Calculated properties

Within PBE, orthorhombic CoAg (Pmma, No. 51) is found to have a mass density of 9.478 g cm⁻³ and a mean nearest-neighbor separation of 2.584 Å.